Within DFT (PBEsol), Zn$_2$SSe in #186 (remark: without LO-TO splitting) is found to have a highest optical phonon frequency at Γ of 332 cm-1.